Computed values

Q: What does DFT (r2SCAN) give for clean NiSi(010) surface (MnP-type structure) (primitive surface unit cell)?
A: The relaxation of the top interlayer spacing (negative if it contracts) is -6.0 %.

Task: estimate the r2SCAN+rVV10 result for the etch step (*Si)2CF2 + HF(g) → (*Si)CHF2 + *SiF (HF breaking the C-Si back bond; once the site has reacted with 1 F2; C in place of the reacting Si atom) on F-terminated Si(100)-(2×1) (one F per dimer atom) (1.18 nm² surface cell) (remark: its k-points omit Γ, so the gap may be too wide).
Answer: highest occupied level of the slab (before the step, relative to vacuum) -6.80 eV and lowest unoccupied level of the slab (before the step, relative to vacuum) -5.35 eV